First-principles data

[r2SCAN+rVV10] compacted amorphous SiO₂, one NO molecule, at the saddle point of the hop through one cell's limiting aperture, a ring window of 8 Si and 8 O atoms, centered 1.68 Å from the closest atom of the undeformed glass, nearest contact N–O 2.36 Å (remark: the glass is a bond-switching model; the search can miss sites where the gas takes an electron or reacts; a lower path may be missing): harmonic wavenumber of the guest with the glass held still (highest mode) = 1950 cm-1, harmonic wavenumber of the guest with the glass held still (2nd highest mode) = 330 cm-1, harmonic wavenumber of the guest with the glass held still (3rd highest mode) = 280 cm-1, harmonic wavenumber of the guest with the glass held still (4th highest mode) = 240 cm-1, harmonic wavenumber of the guest with the glass held still (5th highest mode) = 170 cm-1
[DLPNO-CCSD(T)/CBS//B3LYP-D4 plus ωB97M-V/SMD solvation] aqueous cleavage of the Si-B bond of SiH2(OH)-BH3⁻ (a cluster model of boron-doped silicon) by water, 3 additional explicit water molecules, pure water, direct pathway without an adduct (remark: this method missed its lab check): Gibbs energy barrier at 25 °C (largest rise from the reactants or any minimum reached first) = 148.1 kJ/mol, log10 of the Eyring rate per bond in s⁻¹ (25 °C, in pure water) = -13.1
[a mean-field microkinetic model on r2SCAN+rVV10//rev-vdW-DF2 (worse than guessing on published processes)] thermal ALD of Mo₃Si on Si-terminated Mo₃Si(110) using MoF₅, SiCl₄ and H₂ in sequence, doses: 10 Pa for 2 s then 100 Pa for 10 s then 100 Pa for 10 s, with 5 s purges (remark: this model missed its lab check; growth from the precursor alone may be false; saturation is unsure, as dense layers rebuild the surface; self-limited growth, off the film's composition; the outcome rests on a by-product's vapour pressure, which is very unsure): net Mo growth per cycle (200 °C) = 1.3 atoms/nm², net Si growth per cycle (200 °C) = 0.00 atoms/nm²
[LAK on r2SCAN geometries] amorphous In-Zn oxide (In:Zn = 1:1), O atom (neighbours Zn at 2.01 Å (which has 4 O), Zn at 2.03 Å (4 O), Zn at 2.09 Å (4 O), In at 2.24 Å (5 O); 2.35 Å from the defect) at interstitial H (charge 0; as H on metal; nearest metals Zn at 1.8 Å, Zn at 1.8 Å, Zn at 2.9 Å, Zn at 3.1 Å and In at 3.6 Å) (remark: a learned potential made the glass; this form is never the stable one in HSE06): net s spin on the atom (in its PAW sphere) = 0.007 electrons, net p spin on the atom (in its PAW sphere) = 0.191 electrons